DFT results

DFT-r2SCAN gives La$_2$Ir$_4$GeP$_3$ in P$\bar{4}$m2, #115 a worst-axis resistivity scaling figure of merit ρ$_0$ × λ of 37.7 ×10⁻¹⁶ Ω m². DFT-r2SCAN predicts that CoNi$_2$Sb$_6$ in P$\bar{3}$1m, #162 has a magnitude of the Ni quadrupole coupling constant of 4.58 MHz, a highest-frequency Ni NQR line of 2.29 MHz, a principal component of the electric field gradient at the antimony site of 19.6 ×10²¹ V/m², an EFG asymmetry parameter η at the Sb site of 0.40, a magnitude of the Sb quadrupole coupling constant of 257 MHz and a highest-frequency Sb NQR line of 75.0 MHz. DFT-r2SCAN predicts that Mn2Pd8Si in Immm has a 3d-projected local density of states at the Fermi level per eV per manganese atom of 0.16, a 4d-projected local density of states at the Fermi level per eV per palladium atom of 0.19 and a 3p-projected local density of states at the Fermi level per eV per silicon atom of 0.35. DFT-r2SCAN predicts that cubic potassium hexafluoroantimonate(V) has a bulk-to-shear modulus ratio of 2.27, a longitudinal sound velocity v$_L$ of 3.00 km s⁻¹, a sound velocity v$_T$ (shear mode) of 1.58 km s⁻¹, an average sound velocity of 1.77 km s⁻¹, a θ$_{Debye}$ of 207 K and a glass limit of κ$_{lat}$ of 0.53 W m-1 K-1.